At the r2SCANh level, HgSn(BO3)2 (R-3) shows a static dielectric constant of 10.5.
At the r2SCANh level, Sr2Bi2O5 (P21/m) shows a static dielectric constant of 9.1.
According to r2SCAN0, MgTi2O2(PO4)2 (P2_1/c) has a static dielectric constant of 9.9.
According to r2SCAN, ZnSb2O4 (P4_2/mbc) has a static dielectric constant of 10.8.
At the PBE0 level, SrSc2O4 (Cmcm) shows a static dielectric constant of 20.2.
According to r2SCANh, ordered Hg0.25Zn0.75S (Pmn2_1) has a static dielectric constant of 10.0.
According to r2SCAN+rVV10, Mg2CdS3 (Fdd2) has a static dielectric constant of 7.0.
At the r2SCAN level, the zinc molybdenum oxide ZnMoO4 (P2/c) shows a static dielectric constant of 19.8. In the lab, ZnMoO4 (P-1) shows a static permittivity of 8.67 (ceramic, microwave frequency).
According to r2SCANh, the barium palladium sulfide BaPd2S4 (P2_1/m) has a static dielectric constant of 13.2.
At the HSE06 level, Ba2TiOF6 (Cc) shows a static dielectric constant of 13.0.
At the r2SCAN level, zinc-blende CdS shows a static dielectric constant of 9.1. In experiments on CdS (P63mc), the static permittivity is 9.53 (compressional-mode transducer orientation).
At the r2SCANh level, NaCaSiO3(OH) (P2_1) shows a static dielectric constant of 8.5.
At the r2SCAN+rVV10 level, wurtz-stannite Li2CdSnS4 shows a static dielectric constant of 7.4.
At the r2SCAN+U, with HSE06's ε∞ level, ZnCo3Fe8O16 (P-4m2) shows a static dielectric constant of 15.5.
At the HSE06 level, LiAlSi2O6 (C2/c) shows a static dielectric constant of 10.2. In experiments on LiAlSi2O6 (C2/c), the static permittivity is 8.4 (spodumene).
At the r2SCANh level, Li2MgGeO4 (Pmn2_1) shows a static dielectric constant of 5.8.